Q: What does HSE06@PBE give for a (110) film of SnSeS (about 8 Å thick ({100} on the underlying cubic axes), with Te for the outermost S)?
A: The calculated energy gap is 0.9 eV.